Simulation summary

Formula	Case	Theory	Ge–O distance to the leaving group [Å]	Ge-F bond length (entering group) [Å]	∠(new ligand–central atom–leaving group) [degrees]
reaction intermediate for Ge–O bond cleavage by F⁻ in Ge(OH)<sub>3</sub>-OGe(OH)<sub>3</sub> (GeO<sub>2</sub> cluster model) in aqueous solution	1 further explicit water, etchant at 1 mol/L, associative path; at this point: adduct	B3LYP-D4/C-PCM	1.870	1.880	179